Computed values

- HfZrSn [Pnma], (001) surface, 13.6 Å film: DFT-HSE06 (remark: doubtful: it includes the strain energy of another functional's geometry) E_surf 1.83 J m⁻²